[r2SCAN+rVV10] a free-standing (010) film of 6 cation layers cut from polar orthorhombic (Pca21) HfO2, polar axis c, with 3 H2O taken up on each face per 26 Å² cell (remark: not checked against measurements; some molecules are loosely bound and turn easily; sensitive to the arrangement of H): change from the bulk in the spacing between cation layers 1 and 2 (counted from the face with the higher vacuum level) = -1.6 %, change from the bulk in the spacing between cation layers 2 and 3 (counted from the face with the higher vacuum level) = 0.0 %, change from the bulk in the spacing between cation layers 3 and 4 (counted from the face with the higher vacuum level) = -0.3 %, change from the bulk in the spacing between cation layers 4 and 5 (counted from the face with the higher vacuum level) = 0.0 %, change from the bulk in the spacing between cation layers 5 and 6 (counted from the face with the higher vacuum level) = -1.6 %
[r2SCAN+rVV10] freestanding Hf0.5Zr0.5O2 membrane with (110) faces and 2 cation layers, derived from the tetragonal P42/nmc polymorph, indexed using lattice parameters 3.6, 3.6 and 5.2 Å, Hf planes alternating with Zr planes, 2 exchange(s) of type O → 2 F per 26 Å² on each of the two surfaces (remark: not checked against measurements; the film left that phase as it relaxed, and what it became depends on the search): change from the bulk in the spacing between cation layers 1 and 2 (counted from the surface, mean of both faces) = 11.3 %
[r2SCAN+rVV10] a free-standing (210) film of 8 cation layers cut from antipolar orthorhombic (Pbca) ZrO2, indexed on a 10.1 × 5.3 × 5.1 Å cell, bare (remark: this method missed its lab check): change from the bulk in the spacing between cation layers 1 and 2 (counted from the surface, mean of both faces) = -17.8 %, change from the bulk in the spacing between cation layers 2 and 3 (counted from the surface, mean of both faces) = 8.6 %, change from the bulk in the spacing between cation layers 3 and 4 (counted from the surface, mean of both faces) = -5.5 %, change from the bulk in the spacing between cation layers 4 and 5 (counted from the surface, mean of both faces) = 3.2 %
[r2SCAN+rVV10] substrate-free brookite-type TiO2 film ((001) orientation, 6 cation layers), indexed with a = 9.2 Å, b = 5.4 Å, c = 5.1 Å, slab cell relaxed in plane, per-area values normalized to the as-cut area, no adsorbates (remark: this method missed its lab check): change from the bulk in the spacing between cation layers 1 and 2 (counted from the surface, mean of both faces) = 8.9 %, change from the bulk in the spacing between cation layers 2 and 3 (counted from the surface, mean of both faces) = -1.1 %, change from the bulk in the spacing between cation layers 3 and 4 (counted from the surface, mean of both faces) = -0.8 %